First-principles data

Within PBE, Cs2Ni2PdSe4 [C2/m] is found to have a mean distance from Ni to its 4 nearest neighbours of 2.345 Å and a mean distance from Pd to its 4 nearest neighbours of 2.496 Å. Co3FeNi2P4 [Pm, #6] was studied in PBE, where its mean distance from Ni to its 4 nearest neighbours equals 2.261 Å and its mean distance from Fe to its 4 nearest neighbours equals 2.160 Å.